DFT results

DFT (LDA) gives LaScMo10 (#139) (remark: doubtful: it includes the strain energy of another functional's geometry) an energy of mixing from ScMo5 and LaMo5 in the P4/mmm structure of 8.159 meV/atom.